zinc-blende InAs (space group F-43m), interstitial Zn, charge +2 by r²SCAN (remark: the host's gap nearly or wholly closes in this functional) -> on-site force constant of Zn along the softest direction 3.1 eV/Å², Zn self-force constant in the principal direction of intermediate stiffness 3.2 eV/Å², on-site IFC of Zn (stiffest axis) 3.2 eV/Å²
beta-Ga2O3 (space group No. 12), Zn interstitial, net charge +2 e by GGA-PBEsol -> on-site force constant of Zn along the softest direction 6.2 eV/Å², Zn self-force constant in the principal direction of intermediate stiffness 14.8 eV/Å², on-site IFC of Zn (stiffest axis) 21.8 eV/Å²